Compound; Space group; Case; Functional; Remark; Result; observed
Cs2AgBiCl6 double perovskite; Fm-3m; -; HSE06; -; calculated band-gap energy 2.8 eV; band gap 2.77 eV (elpasolite (double perovskite), powder, indirect)
LiSrCd4; P-6m2; (30-31) surface; r2SCAN; -; surface energy 0.7 J m⁻²; -
NbMnCo₄; #216; -; r2SCAN; -; "maximum local magnetic moment 3.64 Bohr magnetons; volume magnetization μ0M 1.46 T; absolute spin polarisation at the Fermi level 34 %; energy advantage of parallel spin alignment over the best alternative arrangement 76 meV per magnetic atom"; -
Sc₂O₂S (scandium oxysulfide); #164; -; r2SCAN; -; static εr 18; -
Ag₂In₂GeS₆; #9; -; derived from AMSET without the carriers' screening of phonons (r2SCAN's bands fitted to HSE06's, with spin-orbit coupling), and from the phonons' Boltzmann equation (r2SCAN); -; figure of merit zT at 600 K and optimal electron doping, with κl scaled from its 300 K value 0.382; -
Ti4GaC2; P63/mmc; -; r2SCAN; -; heat of formation -0.8 eV per atom; -
TiRh2; Cmmm; spin-orbit: if heavy; phonons alone in r2SCAN, at 300 K; -; "ρph(300 K) from r2SCAN with any SOC correction 20.00 micro-ohm cm; electronic mean free path ℓ at T = 300 K from r²SCAN, with any spin–orbit coupling correction included 5.7 nm"; -
Ag2CdIn; Pmm2; -; r2SCAN, for the best-conducting or the mean polarisation; -; Epl of the lowest plasmon mode (best-conducting or average polarization) 8.85 eV; -
Sc₄GeS₃; #65; spin-orbit: if heavy; anisotropic Eliashberg theory in r2SCAN; -; anisotropic Migdal–Eliashberg critical temperature Tc (r²SCAN, SOC-corrected where applicable) 0.4 K; -
Hf4CoN2; Cmcm; -; r2SCAN; the magnetic order is undecided; "maximum local magnetic moment 0.78 Bohr magnetons; volume magnetization μ0M 0.00 T; absolute spin polarisation at the Fermi level 0.00 %; energy advantage of parallel spin alignment over the best alternative arrangement -1 meV per magnetic atom"; -
Sc₄Mg₃Co; #123; -; r2SCAN; -; "width of the photon-energy range with indefinite permittivity 0.00 eV; chroma 1; L* colour parameter 77; CIELAB red–green component 1; b* value 0.0; minimum ħω_p over polarizations 2.06 eV"; -
MgNiGe2O6; C2/c; -; harmonic phonons in HSE06 (as a correction to r2SCAN's, with PBEsol+U's Born charges); -; "average phonon frequency (HSE06) 410 cm⁻¹; E_ZPE from HSE06 phonons 76.2 meV per atom; wavenumber of the softest cell-doubling phonon with the HSE06 hybrid functional (negative when imaginary) 79 cm⁻¹; upper limit of the phonon spectrum calculated with HSE06 905 cm⁻¹; rms vibrational amplitude of oxygen along a single axis at 0 K with the HSE06 hybrid functional 0.0532 angstrom; average O force constant calculated with the HSE06 hybrid functional 276 N/m"; -